First-principles data

crystal & space group & system & method & result \\
\hline
GaBP2 & P3m1 & (11-20) surface, 5.2 Å film & HSE06 & calculated minimum direct band gap 0.940 eV \\
In$_{3}$P$_{2}$As & C2, no. 5 & (100)-oriented surface, 12.6 Å film & GW (G0W0@r²SCAN) & calculated minimum direct band gap 1.819 eV \\
MgCdZnSe$_{3}$ & P6$_{3}$mc, no. 186 & - & HSE06 & calculated minimum direct band gap 2.082 eV; m$_{h}$* (harmonic average over directions) 0.524 m₀ \\
ordered In$_{1.5}$Al$_{0.5}$O$_{3}$ & P$\bar{6}$m2, no. 187 & (11$\bar{2}$0)-oriented surface, 6.8 Å film & HISS & calculated minimum direct band gap 3.532 eV \\
SrGe$_{2}$I$_{6}$ & C2/m, no. 12 & freestanding sheet, 1 layer & HSE12 & calculated minimum direct band gap 3.483 eV \\
Cs$_{3}$ClBr$_{2}$ & P$\bar{3}$m1, no. 164 & - & HISS & calculated minimum direct band gap 6.051 eV \\
LiBeAs & P6$_{3}$mc, no. 186 & (11$\bar{2}$0)-oriented surface, 7.7 Å film & PBEsol & calculated minimum direct band gap 1.061 eV \\
WTi$_{2}$SiC$_{4}$ & P3m1, no. 156 & (11$\bar{2}$0)-oriented surface, 6.5 Å film & HSE06 & calculated minimum direct band gap 0.664 eV \\